According to vdW-DF2, the Ni-Au-Sn compound NiAuSn8 in C222 (+3% uniaxial strain along [001]) has an electronic DOS in a window of about ±0.2 eV centered on the Fermi energy of 0.430 states/eV per atom.
At the rev-vdW-DF2 level, KGaO2 in P4/mmm shows an electronic DOS in a window of about ±0.2 eV centered on the Fermi energy of 0.155 states/eV per atom and an average electron speed at the Fermi level of 3.000 10⁵ m/s.